| compound | symmetry | case | method | remark | result |
|---|---|---|---|---|---|
| HfRuBr₆ | P3̄1m | - | r2SCAN+rVV10 | doubtful | reciprocal of the direction-averaged inverse hole effective mass 6.583 m0 |
| HfFeNi₆ | P4/mmm | uniaxially strained by +2% along [001] | LDA (VWN) | - | DOS within ~0.2 eV of EF 0.564 states/eV per atom; electron spin polarization in an energy window around EF -26.90 %; maximum atom-resolved spin moment 2.938 μ_B |
| Pt7LiCu4 | Pmm2 | - | SevenNet-0 (machine-learned potential) | without LO-TO splitting | highest Γ-point phonon frequency 375 cm^-1 |
| BaPbMnZn2As2O2 | I4mm | - | SevenNet-0 (machine-learned potential) | - | volume per atom 19.5 Å³ per atom |